Computed values

compound; theory; remark; result
interface of LaLu0.25In0.75O3 with KNb0.25Ta0.75O3 (substrate: PrScO3(001)); a dielectric-dependent hybrid+SOC; this method failed a lab check: barrier for electrons; electron barrier from the first layer into the second -2.08 eV
interface of Hg0.4375Cd0.1875Mg0.375Te with Hg0.5Zn0.0625Cd0.4375Te (substrate: CdTe(110)); HSE06+SOC; -; "electron barrier from the first layer into the second -0.373 eV; hole barrier from the first layer into the second -0.243 eV; computed first layer's gap 1.04 eV; computed second layer's gap 0.425 eV"
In0.625Ga0.375As/In0.3125Al0.5625Ga0.125Sb on GaSb(001); HSE06+SOC; -; "electron barrier from the first layer into the second 1.35 eV; hole barrier from the first layer into the second -0.357 eV; computed first layer's gap 0.168 eV; computed second layer's gap 1.16 eV"
interface of Hg0.125Cd0.875S0.875Se0.125 with Zn0.4375Cd0.5625S0.6875Te0.3125 (substrate: InP(001)); HSE06+SOC; -; "electron barrier from the first layer into the second 0.524 eV; computed first layer's gap 1.70 eV"
interface of gallium antimonide with In0.375Ga0.625As0.8125Sb0.1875 (substrate: GaSb(001)); HSE06+SOC; -; "electron barrier from the first layer into the second -0.747 eV; hole barrier from the first layer into the second 0.243 eV; computed first layer's gap 0.589 eV; computed second layer's gap 0.0851 eV"
Si0.8125Ge0.1875/Si0.65625Ge0.34375 on Si0.75Ge0.25(001); HSE06+SOC; -; "electron barrier from the first layer into the second 0.127 eV; hole barrier from the first layer into the second -0.138 eV; computed first layer's gap 1.01 eV; computed second layer's gap 0.996 eV"
interface of silicon with Si0.78125Ge0.1875Sn0.03125 (substrate: Si0.75Ge0.25(001)); HSE06+SOC; -; "electron barrier from the first layer into the second 0.203 eV; hole barrier from the first layer into the second -0.200 eV; computed first layer's gap 0.961 eV; computed second layer's gap 0.964 eV"
InP/Hg0.25Cd0.75S0.8125Te0.1875 on InP(110); HSE06+SOC; this method failed a lab check: barrier for electrons; electron barrier from the first layer into the second -0.383 eV
interface of Cd0.5625Zn0.4375Se with Cd0.375Mg0.625S0.125Se0.6875Te0.1875 (substrate: InP(001)); HSE06+SOC; -; "electron barrier from the first layer into the second 0.473 eV; hole barrier from the first layer into the second 0.0334 eV; computed first layer's gap 1.68 eV; computed second layer's gap 2.19 eV"
Zn0.5625Mg0.4375S/ZnSe on GaAs(110); HSE06+SOC; -; "electron barrier from the first layer into the second -0.181 eV; hole barrier from the first layer into the second -0.920 eV; computed first layer's gap 3.42 eV; computed second layer's gap 2.32 eV"
interface of Al0.1875Ga0.8125As0.25P0.75 with Ga0.25Al0.75P (substrate: GaP(001)); HSE06+SOC; -; "electron barrier from the first layer into the second -0.347 eV; hole barrier from the first layer into the second 0.547 eV; computed first layer's gap 2.01 eV; computed second layer's gap 2.21 eV"
interface of Ga0.8125In0.1875As with Ga0.625Al0.375As (substrate: GaAs(001)); HSE06+SOC; -; "electron barrier from the first layer into the second 0.488 eV; hole barrier from the first layer into the second 0.304 eV; computed first layer's gap 1.02 eV; computed second layer's gap 1.81 eV"
interface of Al0.375In0.625P with Al0.125In0.875As (substrate: InP(001)); HSE06+SOC; -; "electron barrier from the first layer into the second -0.795 eV; hole barrier from the first layer into the second -0.542 eV; computed first layer's gap 1.94 eV; computed second layer's gap 0.600 eV"
interface of Cd0.625Zn0.375Se with Cd0.25Mg0.75S0.375Se0.625 (substrate: InP(001)); HSE06+SOC; -; "electron barrier from the first layer into the second 0.671 eV; hole barrier from the first layer into the second 0.772 eV; computed first layer's gap 1.62 eV; computed second layer's gap 3.06 eV"
interface of In0.125Al0.625Ga0.25N with gallium nitride (substrate: GaN(10−10)); HSE06+SOC; -; "electron barrier from the first layer into the second -0.277 eV; computed first layer's gap 3.74 eV; computed second layer's gap 3.22 eV"
interface of lead hafnate with barium stannate (substrate: Sr0.5Ca0.5ZrO3(001)); a dielectric-dependent hybrid+SOC; this method failed a lab check: barrier for electrons; electron barrier from the first layer into the second -1.40 eV